First-principles data

SG4 gives Bi_Mg in MgPb2SnS4 [P-1] (substituted fraction x = 1/4) (remark: doubtful) a ΔE_sub of 2.3 eV. r²SCAN predicts that O substituting for C in Ni3C [R-3c] (1 in 8) has a ΔE_sub of -0.7 eV. vdW-DF3-opt2 gives Cl_S (next to 2 Cd and 2 Zn) in Mg2CdZn3S6 [Cm] (substituted fraction x = 1/12) a ΔE_sub of 1.3 eV. r²SCAN gives Ag_Pt (next to 2 Ga and 10 Pt) in Pt8Ga [I4/mmm] (substituted fraction x = 1/24) a ΔE_sub of 0.2 eV. PBEsol predicts that P_Te (next to 1 Cd, 1 Pb and 4 Sn) in Pb2CdSnTe4 [P4mm] (substituted fraction x = 1/16) has a ΔE_sub of 1.2 eV. LDA gives Sb_Fe in FeAl6 [Cmcm] (substituted fraction x = 1/4) (remark: doubtful: it includes the strain energy of another functional's geometry) a ΔE_sub of 4.2 eV. r²SCAN predicts that Co_Fe (3-fold site) in Fe2SnBiO6 [R3] (substituted fraction x = 1/8) (remark: not the ground state) has a ΔE_sub of 0.6 eV. MACE-MPA-0 (machine-learned potential) predicts that Au substituting for Cu in CoCuIn2 [P4/mmm] (1 in 8) has a ΔE_sub of -0.1 eV. rVV10 gives As substituting for Te in BeTe [R-3m] (1 in 26) (remark: doubtful) a ΔE_sub of 0.8 eV. HSE06 predicts that In_Zn (site 2 of 3) in Cd3Zn3Se2Te4 [P3m1] (substituted fraction x = 1/9) (remark: doubtful: it includes the strain energy of another functional's geometry) has a ΔE_sub of 1.4 eV. LDA gives Y substituting for Sc in ScNi4As2 [P42/mnm] (1 in 4) (remark: doubtful: it includes the strain energy of another functional's geometry) a ΔE_sub of -0.3 eV. PET-OMAD-S+D3(BJ) (machine-learned potential) gives Te substituting for As (site 6 of 6) in GaAl3B2As6 [P3m1] (1 in 18) a ΔE_sub of 0.9 eV.